DFT results

InGaZnO₄ (amorphous), In atom (bonded to 5 O; to 6 O without the defect; 2.38 Å from the defect) at an O vacancy (charge 0; the missing O was bonded to 1 In, 1 Ga and 2 Zn; nearest metals Ga at 1.7 Å, Zn at 1.8 Å, Zn at 2.3 Å, In at 2.4 Å and Zn at 3.2 Å) | r2SCAN meta-GGA (remark: such values missed their lab check, which had only other elements; a learned potential made the glass) | indium-115 quadrupolar coupling C_Q: -287 MHz | EFG tensor asymmetry: 0.11
amorphous In-Ga-Zn-O (In:Ga:Zn = 4:2:3), In atom (bonded to 5 O at 2.06 to 2.23 Å), defect-free, quenched sample 6 | r²SCAN with semicore states (remark: such values missed their lab check, which had only other elements; a learned potential made the glass; the sign means little, as η is near 1) | indium-115 quadrupolar coupling C_Q: 157 MHz
amorphous In2O3, In atom (bonded to 5 O; 3.13 Å from the defect) at interstitial H (charge +1; as a hydroxyl; nearest metals In at 2.7 Å, In at 2.8 Å, In at 3.1 Å, In at 3.2 Å and In at 3.2 Å) | r2SCAN meta-GGA (remark: such values missed their lab check, which had only other elements; a learned potential made the glass; includes a lasting rearrangement of the glass; the sign means little, as η is near 1) | indium-115 quadrupolar coupling C_Q: 128 MHz | EFG tensor asymmetry: 0.94
amorphous In-Ga-Zn-O (In:Ga:Zn = 2:1:1), In atom (bonded to 6 O; 2.98 Å from the defect) at interstitial H (charge +1; as a hydroxyl; nearest metals Zn at 2.5 Å, Ga at 2.5 Å, In at 2.6 Å, Ga at 2.7 Å and In at 2.8 Å) | HSE06 on r²SCAN geometries (remark: such values missed their lab check, which had only other elements; a learned potential made the glass) | indium-115 quadrupolar coupling C_Q: 245 MHz